Calculated properties

[PBE0-D3(BJ)//ωB97X-D3(BJ)] gas-phase dissociative attachment (e + Ga(NCO)3 → NCO + Ga(NCO)2⁻) (remark: not checked against measurements): 0 K thermochemical threshold energy = 1.05 eV
[r2SCAN-D4//ωB97X-D3(BJ)] gas-phase dissociative ionization e⁻ + GeH2(tBu) → GeH2⁺ (as loosely held pieces) + tBu + 2 e⁻ (remark: not checked against measurements): 0 K thermochemical threshold energy = 10.67 eV
[B2GP-PLYP-D3(BJ)//ωB97X-D3(BJ)] gas-phase dissociative electron attachment e⁻ + AsH2Me → AsHMe + H⁻ (remark: not checked against measurements): 0 K thermochemical threshold energy = 2.49 eV
[r2SCAN-D4//ωB97X-D3(BJ)] ion-pair process e⁻ + SiH2(CO) → [SiH2]⁻ + [CO]⁺ + e⁻ (gas phase) (remark: not checked against measurements): 0 K thermochemical threshold energy = 13.96 eV
[B2GP-PLYP-D3(BJ)//ωB97X-D3(BJ)] gas-phase dissociative electron attachment e⁻ + PH2(NMe2) → PH2 + NMe2⁻ (remark: not checked against measurements): 0 K thermochemical threshold energy = 2.30 eV
[B2GP-PLYP-D3(BJ)//ωB97X-D3(BJ)] H⁺ fragment ion production via e⁻ + CHBr3 → CBr3 + H⁺ + 2e⁻ in the gas phase (remark: this method's mean absolute error is over its lab check's limit): 0 K thermochemical threshold energy = 17.46 eV
[PBE0-D3(BJ)//ωB97X-D3(BJ)] dissociative electron attachment to gas-phase CFCl2Br yielding F⁻ and CCl2Br (remark: not checked against measurements): 0 K thermochemical threshold energy = 1.08 eV
[B2GP-PLYP-D3(BJ)//ωB97X-D3(BJ)] ion-pair production in the gas phase (e + HfCl3(O2CH) → HfCl3⁺ + O2CH⁻ + e) (remark: not checked against measurements): 0 K thermochemical threshold energy = 9.98 eV